pre-reaction complex of the gas-phase protolysis Ti(CH3)Cl3 + CH3OH → Ti(CH3O)(CH3)Cl2 + HCl, spin singlet | ωB97X-D3(BJ) | length of the Ti–Cl bond that is cleaved in the reaction 2.25 angstrom | Mayer bond order of the Ti–Cl bond broken in the reaction 0.98 | length of the H–O bond that is cleaved in the reaction 0.97 angstrom | Mayer bond order of the H–O bond broken in the reaction 0.93 | Ti–O distance (bond formed in the reaction) 2.23 angstrom | Mayer bond order of the Ti–O bond formed in the reaction 0.30
amorphous In-Ga-Zn oxide (In:Ga:Zn = 1:1:2), O atom (bonded to 4 Zn; 3.08 Å from the defect) at interstitial H (charge +1; as a hydroxyl; nearest metals Zn at 2.4 Å, In at 2.6 Å, In at 2.7 Å, Zn at 2.9 Å and Zn at 3.0 Å) | r²SCAN (remark: such values missed their lab check; a learned potential made the glass) | C_Q (e²qQ/h) of ¹⁷O 2.49 MHz | asymmetry parameter of the nuclear quadrupole interaction 0.77
amorphous In-Ga oxide (In:Ga = 3:1), O atom (bonded to 2 In and 1 Ga; 3.06 Å from the defect) at an O vacancy (charge 0; the missing O was bonded to 3 In and 1 Ga; nearest metals In at 1.7 Å, In at 2.0 Å, Ga at 2.4 Å, In at 2.7 Å and In at 3.6 Å) | HSE06 on r²SCAN geometries (remark: such values missed their lab check; a learned potential made the glass) | C_Q (e²qQ/h) of ¹⁷O 5.00 MHz
monoclinic (P21/c) Hf0.5Zr0.5O2 with Al on 6.25% of the cation sites and F on 3.12% of the anion sites, stress-free, one quasi-random Hf15Zr15Al2O62F2 cell | LDA (remark: not checked against measurements) | shortest cell edge in the pseudocubic setting 5.059 angstrom | intermediate pseudo-cubic cell parameter 5.117 angstrom | maximum pseudocubic lattice parameter 5.248 angstrom
wolfram (Im-3m), Rh substituting for W at a ⟨100⟩ edge dislocation, b = ⟨100⟩, line direction ⟨011⟩, slip plane (011), defect spacing of 8.9 Å along the line | GGA-PBEsol | nearest-neighbor distance of Rh in the bulk 2.75 angstrom | Löwdin atomic charge on Rh (bulk) 0.23 e
indium gallium oxide (amorphous, 1 In per 5 Ga), Ga atom (bonded to 4 O at 1.81 to 1.86 Å) (the lower in coupling of 2 such), quenched, defect-free, sample ID 8 | r²SCAN (remark: such values missed their lab check; a learned potential made the glass) | ⁷¹Ga NMR quadrupolar coupling parameter C_Q 16.4 MHz | asymmetry parameter of the nuclear quadrupole interaction 0.64
gas-phase abstraction MoH2(EtCp)2 + H → MoH(EtCp)2 + H2 | ωB97X-D3(BJ) | change in entropy from reactants to products at 298 K and 1 bar 18.6 J/(mol K) | zero-point vibrational energy contribution to the heat of reaction 1.1 kJ/mol
beta-Si3N4 (P63/m), Mg on Si's site next to P on Si's site, charge +1, spin 1, about C1 symmetry, nucleus: Si with 4 N at 1.71 to 1.74 Å, 4.57 Å from the atom with the most spin | r²SCAN on HSE06 geometries | N↑ − N↓ in the atom's Voronoi cell -0.004 electrons
α-cristobalite SiO2(101) with a single-silanol density of 4.9 nm⁻², band of the O-H stretch of OH bonded to Si (2 modes per cell) at the reacting site after the step O-HfBr3* + H2O → O-HfBr2(OH)* + HBr (earlier: HfBr4 binds at O-H and loses Br as HBr), lateral cell size 1.6 nm² | r²SCAN+rVV10 (remark: such values missed their lab check in r2SCAN+rVV10; the product may have lower forms) | harmonic vibrational frequency (intensity-weighted average) 3794 cm⁻¹ | anharmonicity-corrected wavenumber (Morse model) 3606 cm⁻¹ | harmonic frequency of the deuterated isotopologue (D replacing H) 2763 cm⁻¹
Zr diffusion along the coincidence-site-lattice interface between Cu(111) and β-Si3N4(0001), coincidence-site match of 9:1 surface cells, θ = 0°, Si3N4 strain -0.3%, -0.3% | r²SCAN (remark: this method missed its lab check; an idealized interface; may depend on the cell's width) | solute segregation energy from the preferred site in bulk copper (negative for binding) -1.72 eV
Si–C bond-breaking reaction in NH3-assisted aqueous hydrolysis of a low-k organosilicate, modeled by the Si(OH)2F-CH3 cluster, 1 M etchant, 3 more waters treated explicitly, associative channel | ωB97M-V/C-PCM//B3LYP-D4 (remark: this method missed its lab check) | ΔG_RC relative to isolated reactants (T = 25 °C) 19.2 kJ/mol | ΔG_TS1 referenced to the separate reactants (Si–O bond making and H transfer, T = 25 °C) 59.9 kJ/mol | free energy ΔG of the reaction intermediate referenced to infinitely separated reactants (adduct, 25 °C) 38.7 kJ/mol | G_rel(TS2) at 25 °C (Si–C bond rupture and H transfer, separated reactants = 0) 155.2 kJ/mol | G(product complex) − G(separated reactants) at 25 °C -69.1 kJ/mol
the reaction Ni(CH2CHCH2)(Cp)* → Ni(CH2CHCH2)* + (Cp)* on Al/Ni-terminated NiAl(110) precovered with 3.0 (Cp) per nm², 1.64 nm² cell | harmonic transition-state theory on optB88-vdW//rev-vdW-DF2 (remark: the same calculation in rev-vdW-DF2 missed its lab check on clean surfaces' barriers; the barrier may be too high, as the path starts above the reactants' lowest state; DFT didn't follow the whole path; may be too fast, as any rise to the separated fragments isn't counted) | log10 of the rate constant of the forward reaction in s⁻¹ at 200 °C -10.8 | log10 of the rate constant of the forward reaction in s⁻¹ at 300 °C -6.7 | log10 of the rate constant of the forward reaction in s⁻¹ at 400 °C -3.9 | log10 of the reactive uptake coefficient at 300 °C, excluding site blocking by the layer -18.1
one aluminum atom adsorbed on a 1T-phase SnS2 monolayer | HSE06//r²SCAN+rVV10 (remark: the same calculation in r2SCAN+rVV10 missed its lab check on barriers; the program warned about an electronic state; may depend on the cell and k-mesh) | lowest hopping diffusion barrier 1.551 eV
F-terminated α-Al2O3(0001) (10.2 F/nm²), reaction Al(acac)* + F* + Hacac(g) → Al(acac)2* + HF(g) at a top Al atom (originally bonded to 3 F and 3 O), rebuilt surface, 1.37 nm² simulation cell | HSE06-D3(BJ)//r²SCAN+rVV10 (remark: not checked against measurements; crowded by its periodic images; the surface has many rebuilt forms, and lower ones may exist) | ΔE_uptake of the ligand -0.54 eV
Si–Si bond oxidation in SiH(OH)2-SiH3 (Si cluster model) by aqueous ClO⁻, with 3 extra water molecules treated explicitly, 1 mol L⁻¹ etchant, oxidation via a multistep mechanism | ωB97M-V/C-PCM//B3LYP-D4 (remark: this method missed its lab check; the change with temperature is unreliable; only the oxidant's O transfer was searched, and its Cl transfer may be much faster) | log10 of the Eyring rate constant per bond (s⁻¹) at 80 °C and 1 M etchant 6.3
Ta atom inserted into amorphous Ru70Ta30, relaxed from the largest voids, site-averaged | RPBE on r²SCAN geometries (remark: not checked against measurements; a learned potential made the glass) | solution energy referenced to bulk Ta -0.30 eV
wurtzite Zn0.67Mg0.33O with Ce on 2.08% of the cation sites and compensating vacancies on 2.08% of the cation sites, stress-free, one quasi-random Zn30Mg16CeO48 cell, lowest unconstrained path found for polarization reversal in 48 formula units | LDA (remark: not checked against measurements; its saddle is one of uniform reversal) | polarization switching barrier 52.7 meV per formula unit
Ti diffusion along the coincidence interface of Mo(001) with TiN(001), coincidence-site match of 8:9 surface cells, θ = 45°, TiN strain -0.7%, -0.7% | GGA-PBEsol (remark: the same calculation in r2SCAN missed its lab check; an idealized interface) | relative energy of substitutional Ti, referenced to the most stable Ti state there 0.00 eV | energy of the Ti–vacancy pair on the Mo lattice sites above the Ti ground-state configuration there 0.61 eV | energy of interstitial or interstitialcy Ti above the most favourable Ti configuration there 1.79 eV
clean strained-Si (001) surface (2×1, −3.0% in-plane strain), reaction N (adatom) + Si (top layer) → N (top layer) + Si (adatom) (incorporation of an adatom), 2.22 nm² slab cell | r²SCAN+rVV10 (remark: not checked against measurements) | incorporation energy (negative if favorable) -0.94 eV
shorted capacitor of wurtzite Al0.67Sc0.33N (0001) on Pt(111) and under Hf-ended HfN(111), 8 cation planes thick, ordered alloy with zigzag chains of the rarer cation, fcc Pt and rock-salt HfN strained to fit the film, abrupt single-domain model, polarized toward the top interface | LDA on r²SCAN+rVV10 geometries (remark: not checked against measurements; a band edge may be pinned at the Fermi level) | E_⊥ in the film (normal to the film plane, negative if opposing P) -6.8 MV/cm
bare Si(111), with adatoms and rest atoms (2×2), surface Si atom (bonded to 3 Si, and to C of the adsorbate; 0.2 Å above the adsorbate-free surface's top heavy atom) beside intact adsorbed aniline, coverage 0.65 per nm² | PBEsol ΔSCF on r²SCAN+rVV10 geometries (remark: the real surface's full reconstruction is left out) | E_B(Si 2p3/2) (adsorbate-free surface E_vac = 0, calibrated to one experimental line) 104.57 eV | Si 2p3/2 BE shift from the substrate signal 0.35 eV
substitutional Mo on the Ti site 4.2 Å below the Si-terminated C49-TiSi2(021) surface, axis setting a < c < b | rev-vdW-DF2 (remark: this method missed its lab check on pure metals; the real surface would probably be partly covered by its own adatoms) | formation energy of substitutional Mo on the Ti site (referenced to the elemental solids) 0.95 eV | seg. energy (ref. like site at depth 4.5 Å, negative favors this site) -0.09 eV
amorphous In-Ga-Zn oxide (In:Ga:Zn = 3:1:1), O atom (bonded to 2 In and 1 Ga at 1.82 to 2.12 Å), defect-free, quenched sample 7 | r²SCAN (remark: such values missed their lab check; a learned potential made the glass) | C_Q (e²qQ/h) of ¹⁷O 5.37 MHz | asymmetry parameter of the nuclear quadrupole interaction 0.42
the reaction AlCl2F* → AlClF* + Cl* on Al-terminated Ni2Al3(10-11) | optB88-vdW//rev-vdW-DF2 (remark: the same calculation in rev-vdW-DF2 missed its lab check) | intrinsic activation energy of the surface step, from the adsorbed reactant 0.49 eV | E_a,app (from the gas-phase reactant) -2.18 eV